{"compound": "Pd", "space_group": "Fm-3m", "system": "-3% biaxial strain in the (110) plane", "method": "GFN1-xTB (tight binding)", "strain energy [meV atom⁻¹]": 6.290, "mean in-plane stress (negative in compression) [GPa]": -2.936}
{"compound": "tetragonal SnSi2Ge3", "space_group": "I-4m2", "system": "(001) in-plane biaxial strain of +2%", "method": "PET-OMat-S (machine-learned potential)", "strain energy [meV atom⁻¹]": 5.821, "mean in-plane stress (negative in compression) [GPa]": 1.857}
{"compound": "tetragonal Ba2FeSnO6", "space_group": "P4/mmm", "system": "ε_[001] = -0.75%, uniaxial", "method": "PET-OMat-S (machine-learned potential)", "strain energy [meV atom⁻¹]": 0.464, "tension-positive uniaxial stress [GPa]": -1.397}
{"compound": "monoclinic Sn5Si3", "space_group": "Cm", "system": "+0.75% [010]/[001] shear strain", "method": "DFT (r2SCAN)", "strain energy [meV atom⁻¹]": 0.185, "shear stress τ [GPa]": 0.274}
{"compound": "tetragonal HfZrNbN3", "space_group": "I4mm", "system": "+2% biaxial strain in (110), no Poisson relaxation", "method": "DFT-PBEsol", "strain energy [meV atom⁻¹]": 18.50, "mean in-plane stress (negative in compression) [GPa]": 12.77}
{"compound": "tetragonal Y2SiWO8", "space_group": "I-4", "system": "ε_[001] = +1%, uniaxial", "method": "PET-OMat-S (machine-learned potential)", "strain energy [meV atom⁻¹]": 0.641, "tension-positive uniaxial stress [GPa]": 1.732}
{"compound": "monoclinic Sn4S3Se5", "space_group": "Cm", "system": "(100) in-plane biaxial strain of +2%", "method": "DFT (LDA)", "strain energy [meV atom⁻¹]": 6.880, "mean in-plane stress (negative in compression) [GPa]": 2.263}
{"compound": "rhombohedral GeSiN2", "space_group": "R3m", "system": "(0001) in-plane biaxial strain of +2%", "method": "DFT (LDA)", "strain energy [meV atom⁻¹]": 13.75, "mean in-plane stress (negative in compression) [GPa]": 8.174}